Within PET-MAD-S 1.6 (machine-learned potential), CuGa2SbSe2 (space group I-4m2) is found to have a G_VRH of 29.06 GPa, a VRH Young's modulus of 74.45 GPa, an elastic stiffness coefficient c11 of 101.7 GPa, an elastic stiffness coefficient c12 of 24.43 GPa, an elastic stiffness coefficient c13 of 44.61 GPa and an elastic stiffness coefficient c33 of 79.07 GPa. Within MACE-MPA-0 (machine-learned potential), Al4Ni2IrPt (space group Amm2, #38) is found to have a G_VRH of 56.34 GPa, a VRH Young's modulus of 154.0 GPa, a Poisson's ratio (Voigt–Reuss–Hill average) of 0.366, a longitudinal wave speed c_L in a polycrystal of 5.261 km s⁻¹, a polycrystalline transverse sound velocity of 2.415 km s⁻¹ and a θ_D from the mean sound velocity of 343.1 K. Within r2SCAN meta-GGA, NiFe2TiO6 (space group R3) (remark: doubtful) is found to have a G_VRH of 83.77 GPa, a VRH Young's modulus of 221.5 GPa, an elastic stiffness coefficient c11 of 341.5 GPa, an elastic stiffness coefficient c12 of 170.5 GPa, an elastic stiffness coefficient c13 of 139.2 GPa and an elastic stiffness coefficient c33 of 298.1 GPa. Within PET-OMat-S (machine-learned potential), AlGaNSb (space group Pmc2_1, #26) is found to have a G_VRH of 31.75 GPa, a VRH Young's modulus of 83.60 GPa, a Poisson's ratio (Voigt–Reuss–Hill average) of 0.317, a longitudinal wave speed c_L in a polycrystal of 4.804 km s⁻¹, a polycrystalline transverse sound velocity of 2.488 km s⁻¹ and a θ_D from the mean sound velocity of 311.7 K.